DFT results

r2SCAN+rVV10 run on rock-salt KBr [Fm-3m] finished: nearest neighbours (K–Br) = 3.27 Å
r2SCAN run on K2BaOsO5 [Immm] finished: nearest neighbours (Os–O) = 1.91 Å, nearest neighbours (K–O) = 2.70 Å, nearest neighbours (Ba–O) = 2.84 Å